{"compound": "Ge–H bond oxidation in GeF3-H by aqueous HO2⁻", "system": "3 addl. explicit H2O, 1 M etchant, alt. path (not lowest found), stepwise oxidation", "method": "ωB97M-V/C-PCM//B3LYP-D4", "remark": "this method missed its lab check; rough, as a constrained structure stands in for a saddle; ωB97M-V's barriers for Ge and SiGe are far above those from measured etch rates", "Gibbs free energy of activation ΔG‡ at 25 °C for the greatest climb from the reactants or any previously reached minimum [kJ/mol]": 125.2}
{"compound": "BF3 adsorbed on hydroxylated anatase TiO2(001), with 4.7 terminal OH per nm²", "system": "coverage 0.78 per nm², intact", "method": "HSE06-D3//r2SCAN+rVV10", "remark": "not checked against measurements; the real surface's reconstruction is left out", "adsorption energy, negative when adsorption is favourable [eV]": -0.97}
{"compound": "bare m-ZrO2(-111) surface", "system": "reaction Zr(acac)3* + Hacac(g) → Zr(acac)4* + H* (on O) at a top Zr atom (originally bonded to 6 O), cell area 1.33 nm²", "method": "HSE06-D3(BJ)//r2SCAN+rVV10", "remark": "not checked against measurements; a state may be metastable; crowded by its periodic images", "reaction energy ΔE for taking up the ligand [eV]": -0.98}
{"compound": "gas-phase ion-pair formation e⁻ + MoCl4(NMe2) → MoCl3(NMe2)⁺ + Cl⁻ + e⁻", "method": "ωB97M-V//ωB97X-D3(BJ)", "remark": "not checked against measurements", "0 K thermochemical threshold energy [eV]": 6.23}
{"compound": "aqueous-phase ligand exchange [Ru(H2O)6]²⁺ + NO3⁻ → [Ru(NO3)(H2O)5]⁺ + H2O", "system": "ligand, in any protonation state: nitrate", "method": "r2SCAN-D4/SMD//B3LYP-D4 with 12 explicit outer waters", "remark": "the same calculation in ωB97M-V/SMD missed its lab check; the method's mean absolute error on like measurements is 1.9 log units; a structure keeps a stray imaginary mode", "binding constant expressed as log10 K at 25 °C": 6.4}
{"compound": "*Hf(CH2) → *Hf + *CH2 on HfN(100), Hf/N-terminated", "method": "rev-vdW-DF2", "remark": "this method puts whole depositions too far uphill; the program warned about an electronic state", "energy change of the surface reaction, each species adsorbed on its own [eV]": 1.53}
{"compound": "zincblende Si0.5Ge0.5", "system": "phosphorus at the germanium position, an ordered alloy, charge +1, atom: Ge with 4 Si at 2.40 to 2.42 Å, 3.9 Å from the defect", "method": "HSE06 ΔSCF on r2SCAN geometries", "remark": "such values missed their lab check; one k-point can split like atoms by about 0.3 eV", "ΔBE(Ge 2p) vs. defect-free bulk [eV]": 0.31}
{"compound": "[HfF3(OH)3]2- + HF = [HfF4(OH)2]2- + H2O (aqueous)", "method": "ωB97M-V/SMD//B3LYP-D4 with no outer waters", "remark": "not checked against measurements, and ωB97M-V/SMD's mean absolute error on binding constants is 8.1 log units", "logarithm of the equilibrium constant (log_10 K) at 25 °C": 13.6, "standard Gibbs energy of reaction (ΔrG°) at 25 °C [kJ/mol]": -77.7}
{"compound": "single gas-phase pair of neutral In and Au atoms", "system": "stationary In atom bombarded by Au at the stated lab energy, classical treatment, repulsive wall only, lowest state found", "method": "scalar-relativistic r2SCAN", "remark": "not checked against measurements", "Sn at 272 eV [eV Å²]": 727, "Sn at 815 eV [eV Å²]": 1430, "Sn at 2715 eV [eV Å²]": 2750, "Sn at 8146 eV [eV Å²]": 4640}
{"compound": "Ta(NtBu)(NMe2)3 adsorbed on hydroxylated α-Al2O3(0001), with 15.3 bridging OH per nm²", "system": "molecular adsorbate, areal density 0.73 nm⁻²", "method": "r2SCAN+rVV10", "net QTAIM charge of the adsorbate [e]": 0.04, "shift in the local vacuum level above the surface upon adsorption [eV]": 0.20}
{"compound": "the gas-phase reaction SiH3(NEt2) → SiH2 + HNEt2", "method": "transition-state theory on ωB97M(2)//PBE0-D3(BJ)", "remark": "not checked against measurements", "log10(k∞/s⁻¹) at 200 °C": -17.6, "log10(k∞/s⁻¹) at 300 °C": -12.2, "log10(k∞/s⁻¹) at 400 °C": -8.4}
{"compound": "[FeF5(H2O)]²⁻ in aqueous solution", "system": "sextet state, octahedral geometry", "method": "ωB97M-V/SMD//B3LYP-D4 with no outer waters", "intrinsic atomic orbital (IAO) charge of the Fe atom [e]": 1.98, "⟨q_IAO⟩ of the F ligands [e]": -0.81, "intrinsic atomic orbital (IAO) charge of the aqua ligand [e]": 0.05, "net atomic charge of the most positive H from IAO population analysis [e]": 0.422, "spin population ρs(Fe)": 4.37}
{"compound": "Cu", "space_group": "Fm-3m", "system": "Ru-Ru pair (Ru on Cu's site), 108-site supercell", "method": "RPBE on rescaled r2SCAN geometries", "remark": "not checked against measurements; the interaction reaches far, so further shells and periodic images may matter; only an order of magnitude, with no vibrational entropy", "log10 of the equilibrium association constant K = [XY]/([X][Y]) in dilute solution at 100 °C (pair and free-solute concentrations per host atom)": 4.8, "log10 of the equilibrium association constant K = [XY]/([X][Y]) in dilute solution at 400 °C (pair and free-solute concentrations per host atom)": 3.0}
{"compound": "step in which adsorbed MoO2Cl2 and adsorbed SiH3 react to give adsorbed MoO2Cl and adsorbed SiH3Cl on Si-terminated Mo5Si3(110)", "method": "optB88-vdW//rev-vdW-DF2", "remark": "the same calculation in rev-vdW-DF2 missed its lab check", "energy barrier measured from the isolated adsorbed reactants [eV]": 1.24}
{"compound": "zincblende AlAs", "space_group": "F-43m", "system": "chromium at an interstitial site", "method": "DD-RSH-CAM", "remark": "a lower state may be missing; a further charge may be stable; this method missed its lab check", "lowest value of q among the stable charge states [e]": 0.00}
{"compound": "aqueous reaction with reactants H2O and Ga(OH)2(SbH2)(H2O) and products Ga(OH)3(H2O) and SbH3", "system": "non-ionized species at 1 mol·L⁻¹ in pure water, solvent not modeled explicitly", "method": "ωB97M-V/C-PCM//B3LYP-D4", "remark": "checked against only a few measurements", "Gibbs free energy of reaction at 25 °C [kJ/mol]": -0.3}